{"formula": "monoclinic La3Re2O10", "sg": "No. 12", "case": "(111)-oriented surface", "xc": "r²SCAN", "surface energy γ [J m⁻²]": 0.7}
{"formula": "rhombohedral Sc2N", "sg": "No. 166", "xc": "r²SCAN", "bulk modulus K [GPa]": 106}
{"formula": "monoclinic Zn3Al2S6", "sg": "No. 5", "xc": "r²SCAN", "magnetic moment [μ_B/atom]": 0.0}
{"formula": "rhombohedral MgMnTi2O6", "sg": "No. 146", "xc": "r²SCAN", "phonon mean free path at which the normalized cumulative κ_L reaches 0.5 (BTE with r2SCAN, T = 300 K) [nm]": 52.4, "4ph scattering rate Γ_4ph normalised by the total rate for heat-carrying modes at room temperature (BTE with r2SCAN force constants) [%]": 4.8, "ratio of polycrystalline to single-crystal lattice thermal conductivity for 50 nm grains at room temperature in r2SCAN [%]": 51.8}